First-principles data

| Compound | Case | Functional | Remark | Result |
|---|---|---|---|---|
| α-cristobalite SiO2(101) with 4.9 single silanols per nm² | reaction O-SiH2I* + O3 → O-SiHI(OOOH)* (oxidant's insertion; following O-H* + SiH2I2 → O-SiH2I* + HI; the grafted Si is bonded to one O of the surface), 1.63 nm² cell | transition-state theory on HSE06-D3(BJ)//r2SCAN+rVV10 | not checked against measurements; one determinant describes ozone poorly | log10 of the rate of crossing the barrier in s⁻¹ (from the gas at 1 Torr, per free site, 100 °C) 0.8; log10 of the rate of crossing the barrier in s⁻¹ (from the gas at 1 Torr, per free site, 200 °C) 1.1; log10 of the rate of crossing the barrier in s⁻¹ (from the gas at 1 Torr, per free site, 300 °C) 1.3; log10 of the rate of crossing the barrier in s⁻¹ (from the gas at 1 Torr, per free site, 400 °C) 1.5; log10 of the rate constant of crossing the barrier in s⁻¹ (from the adsorbed state, 100 °C) 10.2 |
| Si(110) surface with each topmost Si atom bonded to one H atom | etch step (*Si)(*SiH)2SiF + H2O(g) → (*SiH)2SiF(OH) + *SiH (H2O breaking the Si-Si back bond), 1.25 nm² cell | transition-state theory on r2SCAN+rVV10 | this method missed its lab check on barriers; a higher saddle may lie on the way | log10 of the rate of crossing the barrier in s⁻¹ (from the gas at 1 Torr, per free site, 25 °C) -15.5; log10 of the rate of crossing the barrier in s⁻¹ (from the gas at 1 Torr, per free site, 250 °C) -7.8; log10 of the rate of crossing the barrier in s⁻¹ (from the gas at 1 Torr, per free site, 600 °C) -3.6; log10 of the rate constant of crossing the barrier in s⁻¹ (from the adsorbed state, 25 °C) -10.1; log10 of the rate constant of crossing the barrier in s⁻¹ (from the adsorbed state, 250 °C) -1.2 |
| Si0.5Ge0.5(100)-(2×1), with one H on each dimer atom | etch step (*Ge)(*Si)SiF2 + HF(g) → (*Si)SiF3 + *GeH (HF breaking the Si-Ge back bond; once the site has reacted with 1 HF), at a site where one Si atom starts bonded to F at 1.60, F at 1.60, Si at 2.35, Ge at 2.38 Å, 1.22 nm² cell | transition-state theory on r2SCAN+rVV10 | this method missed its lab check on barriers; one random arrangement of the alloy | log10 of the rate of crossing the barrier in s⁻¹ (from the gas at 1 Torr, per free site, 25 °C) -14.6; log10 of the rate of crossing the barrier in s⁻¹ (from the gas at 1 Torr, per free site, 250 °C) -7.1; log10 of the rate of crossing the barrier in s⁻¹ (from the gas at 1 Torr, per free site, 600 °C) -3.0; log10 of the rate constant of crossing the barrier in s⁻¹ (from the adsorbed state, 25 °C) -8.4; log10 of the rate constant of crossing the barrier in s⁻¹ (from the adsorbed state, 250 °C) 0.2 |
| Ge(100)-(2×1) saturated with coadsorbed OH and H (one of each per dimer, OH in a same-side arrangement along the row) | etch step (*Ge)2(*GeH)Ge(OH) + HCl(g) → (*Ge)2(*GeH)GeCl + H2O(g) (HCl replacing OH), at the Ge that starts bonded to O at 1.80, Ge at 2.44, Ge at 2.45 and Ge at 2.52 Å, whose 1.80 Å bond breaks, 1.28 nm² cell | transition-state theory on RPBE//r2SCAN+rVV10 | r2SCAN+rVV10 missed its lab check on barriers; a higher saddle may lie on the way; the saddle covers only a later part of the step | log10 of the rate of crossing the barrier in s⁻¹ (from the gas at 1 Torr, per free site, 250 °C) 2.1; log10 of the rate of crossing the barrier in s⁻¹ (from the gas at 1 Torr, per free site, 600 °C) 2.2 |
| β-Si3N4(0001) surface with 6.0 Cl atoms and 6.0 NH groups per nm² | etch step (*N)2(*NH)SiCl + H2O(g) → (*N)2(*NH)Si(OH) + HCl(g) (H2O replacing Cl), 1.50 nm² cell | transition-state theory on HSE06-D3(BJ)//r2SCAN+rVV10 with a CCSD(T) cluster correction | r2SCAN+rVV10 missed its lab check on barriers | log10 of the rate of crossing the barrier in s⁻¹ (from the gas at 1 Torr, per free site, 25 °C) -22.4; log10 of the rate of crossing the barrier in s⁻¹ (from the gas at 1 Torr, per free site, 250 °C) -12.1; log10 of the rate of crossing the barrier in s⁻¹ (from the gas at 1 Torr, per free site, 600 °C) -6.5; log10 of the rate constant of crossing the barrier in s⁻¹ (from the adsorbed state, 25 °C) -16.1 |